DFT results

1L-Mo0.5W0.5S2/1L-PtTeSe / HSE06 with r²SCAN's spin-orbit shift / calculated band gap of PtTeSe 1.131 eV / calculated band gap of Mo0.5W0.5S2 2.051 eV
1L-HfS2/1L-In2Se3-up / HSE06 with r²SCAN's spin-orbit shift / calculated band gap of In2Se3-up 1.504 eV / calculated band gap of HfS2 2.007 eV
1L-WSSe/1L-TeO2 / HSE06 with r²SCAN's spin-orbit shift / calculated band gap of TeO2 3.665 eV / calculated band gap of WSSe 1.904 eV
1L-antimonene/1L-In2Se3-tet / HSE06 with r²SCAN's spin-orbit shift / calculated band gap of In2Se3-tet 1.504 eV / calculated band gap of antimonene 1.466 eV